Within SCAN, PtIn4 (Pm-3m) (on the lattice of CoIn4) is found to have a theoretical band gap of 0.00 eV.

MnCrAlB2 (C2/m, #12) was studied in HSE06 hybrid DFT (remark: doubtful), where its theoretical band gap equals 0.64 eV.

Within HSE06 hybrid DFT, chalcopyrite CuGaTe2 is found to have a theoretical band gap of 1.31 eV. Experiment gives it a band gap of 1.24 eV (chalcopyrite).

Within mBJ, AlBP2 (P3m1) (+2% uniaxial strain along [11-20]) is found to have a theoretical band gap of 1.12 eV.